Simulation summary

Within r2SCAN+rVV10, rhombohedral Y8Ge3Te4Se [R-3m] is found to have an elongation of the crystal's equilibrium form of 1.01, an ECS flatness of 1, an area fraction of the dominant facet family in the Wulff shape of 99 %, an average surface energy γ_avg of the Wulff particle of 0.80 J/m2, a formation energy ΔEf for a 5 nm crystallite of -1.369 eV atom⁻¹ and a Wadell sphericity of the Wulff polyhedron of 0.81.
Within r2SCAN, the hexagonal Zn18TaW17N36 (0001) surface [P-6m2] is found to have a surface energy γ of 1.89 J/m2.
Within HSEsol, triclinic Cs8Sm7Ge8SbSe32 [P1] (remark: 4f levels left out) is found to have a calculated energy band gap of 2.45 eV.
the rhombohedral RbTaCl6 (11-20) surface [R-3] was studied in the study of adsorption in HSE06 (starting from r2SCAN+rVV10's structures), where its CO adsorption energy (HSE06) equals -0.08 eV.
Within r2SCANh, chalcopyrite BeSiAs2 is found to have a calculated energy band gap of 1.76 eV.
Within r2SCAN, orthorhombic MgAg3Sn [Cmcm] is found to have a ΔHf of -0.06 eV atom⁻¹.
Within the study of adsorption in BEEF-vdW (on RPBE's structures), the (001) surface of HfZrSb [I4/mmm] (slab: large) is found to have a BEEF-vdW uncertainty in the adsorption energy of CO of 0.29 eV.
rhombohedral LuBi3O6 [R-3] was studied in r2SCAN, where its D_calc equals 8.86 g/cm³, its decomposition energy ΔEd (compound minus competing phases) equals 66 meV/atom and its cohesion energy equals 4.65 eV atom⁻¹.
Within r2SCAN with the RPA's correction, orthorhombic Y2Rh2Al [Immm] is found to have a RPA-corrected average energy of a set of vacancies of 1.89 eV.
Within r2SCAN, the orthorhombic ScRh4Si2 (102) surface [Pnma] is found to have a surface energy γ of 2.10 J/m2.
the hexagonal LiZnSb (0001) surface [P63mc] was studied in r2SCAN, where its surface energy γ equals 0.42 J/m2.
cubic GaMo4Te4Se4 [F-43m] was studied in r2SCAN+rVV10, where its D_calc equals 6.99 g/cm³, its decomposition energy ΔEd (compound minus competing phases) equals -19 meV/atom and its cohesion energy equals 4.23 eV atom⁻¹.
orthorhombic Ba2Zn5Ge3 [Ibam] was studied in r2SCAN+rVV10, where its calculated energy band gap equals 0.00 eV.
Within r2SCAN, tetragonal ThPtGa3 [I4mm] is found to have a net spin moment of 0.00 μB per atom.
the cubic Ta2MnOs (221) surface [Fm-3m] was studied in r2SCAN, where its surface energy γ equals 2.76 J/m2.
A neutral O vacancy in Ba2CuWO6 [I4/mmm] (O-rich) was studied in r2SCAN, where its formation energy E_f equals 3.21 eV.